Formula & Symmetry & Functional & Calculated least direct gap [eV] \\
\hline
Rb$_2$KWS$_4$ & I-4, no. 82 & HSE06 & 1.05 \\